First-principles data

DFT (PBE) run on MgGeTi2O6 in R3 (remark: without LO-TO splitting) finished: top zone-centre optical mode = 675 cm-1
HSE06@PBE run on orthorhombic ZnSiN2 in Pna21, at 5 GPa finished: calculated direct band gap = 5.390 eV
CHGNet 0.3.0 (machine-learned potential) run on MgFeO₃ in R3̄, rhombohedral, (0001) in-plane biaxial strain of +4.5% finished: strain energy per atom = 24.57 meV/atom, mean in-plane stress σ_∥ (positive = tensile) = 8.789 GPa
DFT (PBE) run on Ni₃Pd in Cmmm, orthorhombic finished: first-shell Ni bond distance (max.) = 3.133 Å
SevenNet-l3i5 (machine-learned potential) run on WV₃O₈ in Cmmm, orthorhombic finished: B_0 = 207 GPa
B3LYP run on Sr2AlNbO6 in P4/mmm finished: calculated energy gap = 2.13 eV
MACE-MPA-0 (machine-learned potential) run on Mo₂Ru₂NiSi₄ in P3m1, trigonal (remark: doubtful: it relaxed to a cell whose proportions differ from the given one's by over 8%) finished: lowest Γ-point phonon frequency excluding acoustic modes (imaginary reported as negative) = -53.62 cm-1
r²SCAN0 run on In₂GaAlSb₄ in Pmm2, orthorhombic finished: calculated energy gap = 1.41 eV